Formula & Symmetry & Case & Theory & Result \\
\hline
SrAgOF & P4/nmm & at 4 GPa & PET-OMat-S (machine-learned potential) & lowest optical-branch frequency at the BZ center (negative for an imaginary mode) -117.5 cm-1 \\
Hf$_{2}$TiO$_{6}$ & Immm, orthorhombic & - & DFT (PBEsol) & lowest optical-branch frequency at the BZ center (negative for an imaginary mode) -181.1 cm-1 \\
GaI$_{3}$O$_{9}$ & P6$_{3}$, hexagonal & in the unit cell of AlI$_{3}$O$_{9}$ & DFT (r2SCAN) & lowest optical-branch frequency at the BZ center (negative for an imaginary mode) 74.73 cm-1; average electronic part of the relative permittivity 3.997; n$_{avg}$ (long-wavelength limit, mean over directions) 1.999; n$_{e}$ − n$_{o}$ -0.097 \\
B4Sb3P & P-43m & - & DFT (r2SCAN) & lowest optical-branch frequency at the BZ center (negative for an imaginary mode) 137.8 cm-1 \\